First-principles data

rev-vdW-DF2 predicts that MoHCp(CO)3 adsorbed on Mo(110) (remark: this method missed its lab check on binding energies; some starts fell apart, so it may be short-lived) has a Gibbs adsorption energy within the harmonic approximation at 200 °C and 10 Pa of -3.91 eV, a Gibbs adsorption energy within the harmonic approximation at 300 °C and 10 Pa of -3.57 eV and a Gibbs adsorption energy within the harmonic approximation at 400 °C and 10 Pa of -3.23 eV.
r2SCAN+rVV10//rev-vdW-DF2 gives RuF3(ads) on Ru(0001) (remark: the same calculation in rev-vdW-DF2 missed its lab check on binding energies; some starts fell apart, so it may be short-lived) a Gibbs adsorption energy within the harmonic approximation at 200 °C and 10 Pa of -3.03 eV, a Gibbs adsorption energy within the harmonic approximation at 300 °C and 10 Pa of -2.72 eV and a Gibbs adsorption energy within the harmonic approximation at 400 °C and 10 Pa of -2.42 eV.
rev-vdW-DF2 gives the cyclo[CH2CH2CH2CH2CH2] ring on Si-terminated MoSi2(112) (tetragonal phase) (remark: this method missed its lab check on binding energies) a Gibbs adsorption energy within the harmonic approximation at 200 °C and 10 Pa of 0.72 eV, a Gibbs adsorption energy within the harmonic approximation at 300 °C and 10 Pa of 0.94 eV and a Gibbs adsorption energy within the harmonic approximation at 400 °C and 10 Pa of 1.17 eV.